Calculated properties

Formula & Space group & System & Theory & Remark & Result \\
\hline
CrCo3 & P6_3/mmc, No. 194 & - & PBEsol & doubtful & cell length a 4.904 Å; cell length c 3.908 Å; crystal density 9.335 g/cc; average nearest-neighbor distance ⟨dNN⟩ 2.412 Å; shortest interatomic distance 2.410 Å \\
HfW3N2 & P4mm & O substituting for N (next to 4 Hf and 2 W), 1 in 8 & AM05 & - & DOS within ~0.4 eV of EF 0.339 states/eV per atom \\
ilmenite-type zinc metagermanate & - & Pb(Zn) center, 1 out of 8 & HSE06 & - & calculated largest spacing between adjacent energy levels near the Fermi level 2.637 eV; calculated energy gap between occupied and unoccupied states 2.637 eV \\
Sr2Pt3AuGe4 & P-4m2, No. 115 & Va(Ge)^{0} center (site 2 of 3), simulation box of 30 atoms & HSE06 & - & DOS within ~0.4 eV of EF 0.358 states/eV per atom \\
(001) CuGaOS surface & P2_1/c, No. 14 & 8.8 Å thick layer & HSEsol & - & ionization potential (IP) 6.0 eV \\
RuCu3Zn4 & P4/mmm, No. 123 & Ru(Cu)^{0} center (site 3 of 3), simulation box of 32 atoms & PBEsol & - & DOS within ~0.4 eV of EF 0.396 states/eV per atom \\
(11-20) Cs2NaFeH6 surface & P-3m1, No. 164 & 12.3 Å thick layer & PBEsol & - & maximum site-projected spin moment 1.013 μB \\
SrZrP2O8 & P-1 & Se substituting for O (site 7 of 8), 1 in 32 & HSE06 & - & calculated largest spacing between adjacent energy levels near the Fermi level 4.463 eV; calculated energy gap between occupied and unoccupied states 4.463 eV \\
InSb2Se & P-1 & (100) surface, 8.0 Å film & HSE06 & - & calculated minimum direct band gap 1.008 eV \\
ordered In1.5Ga1.5S4 & Imm2, No. 44 & Va(In)^{0} center (6-fold site), simulation box of 28 atoms & optPBE-vdW & - & DOS within ~0.4 eV of EF 0.117 states/eV per atom \\
TaSnS3Se & P3m1 & neutral S vacancy (site 1 of 3), 24-atom cell & r²SCAN+D3(BJ) & - & average outward movement of the atoms coordinating the defect site 0.407 Å; max. displacement of host atoms 0.439 Å \\
Y2Ni2O5 & P4_2/m, No. 84 & - & r2SCAN & - & average volume per atom 11 A^3/atom \\
ZrCo4Cu & F-43m, No. 216 & Au(Cu) center, 1 out of 4 & optB86b-vdW & - & DOS within ~0.4 eV of EF 1.254 states/eV per atom; spin polarization around the Fermi energy -60.26 %; total spin moment ms of the cell 17.79 μB; maximum site-projected spin moment 1.232 μB \\
(10-10) Pt3Al2 surface & P6_3/mmc, No. 194 & 9.3 Å thick layer & PBEsol & - & DOS within ~0.2 eV of EF 0.346 states/eV per atom \\
Mo3InS3 & P6_3/m, No. 176 & Mo(In)^{0} center, 28 atoms per supercell, pure elements as reference & PBEsol & - & formation energy 3.6 eV \\
Au9Ag2Sn & P4/mmm, No. 123 & Va(Ag)^{0} center, 24 atoms per supercell, pure elements as reference & PBEsol & - & formation energy 0.8 eV \\
(001) HfCoAl2 surface & Cmcm, No. 63 & 16.5 Å thick layer & mBEEF & - & DOS within ~0.2 eV of EF 0.430 states/eV per atom \\
Al5GaTe6 & Cm, No. 8 & - & HSE06+D3(BJ) & - & calculated band-gap energy 1.3 eV \\
PbCdSn2Te4 & P2/m & neutral Te-on-Pb antisite, 32-atom cell, from the pure elements & optB86b-vdW & doubtful: it includes the strain energy of another functional's geometry & formation energy 1.2 eV \\
TiCr & P63/mmc & Fe substituting for Cr, 1 in 18 & HISS & doubtful: the cell isn't fully relaxed & DOS within ~0.4 eV of EF 0.598 states/eV per atom \\
Sr2YSbO6 & P2_1/c, No. 14 & Cl(O) center (site 3 of 3), 1 out of 24 & HISS & - & calculated largest spacing between adjacent energy levels near the Fermi level 4.008 eV; calculated energy gap between occupied and unoccupied states 1.361 eV; total spin moment ms of the cell 1 μB; maximum site-projected spin moment 0.179 μB \\
La2Ru2CGe2 & C2/m & P substituting for C, 1 in 4 & r2SCAN & - & DOS within ~0.4 eV of EF 0.489 states/eV per atom \\
BaSc2S3 & P-3m1 & Ta substituting for Sc, 1 in 8 & optB88-vdW & - & DOS within ~0.4 eV of EF 0.442 states/eV per atom \\
Ca2MgPd4Sb3 & P-4m2 & neutral Ca-on-Sb antisite (5-fold site), 30-atom cell, from the pure elements & r²SCAN+SOC & doubtful: it includes the strain energy of another functional's geometry & formation energy 1.2 eV \\